Calculated properties

bare Co(0001) surface, surface Co atom (bonded to 9 Co, and to S of the adsorbate; 0.1 Å above the adsorbate-free surface's top heavy atom; one of 2 alike) beside the adsorbed product of the step EtSH → SEt* + H* (EtSH dissociates at a bond to H), surface coverage 1.19 nm⁻² by RPBE ΔSCF on r2SCAN+rVV10 geometries (remark: its lab check passed, but had no case like this; its calibration, in a metal, may not carry over; the product may have lower forms; about the mean of a spin-split line) -> core-level Co 2p3/2 binding energy (from the Fermi level, calibrated to one measured line) 778.14 eV